yttrium scandium indium nitride (YSc5In2N8) (space group #160), neutral interstitial Cu atom (Cu_i), 48-atom host supercell, chemical potentials taken from the elemental phases by r2SCAN => formation energy 4.84 eV
Ag-Al compound AgAl (space group #187), neutral Al-on-Ag antisite (Al_Ag), Al-rich environment, 36 atoms per supercell by PBEsol => formation energy 0.66 eV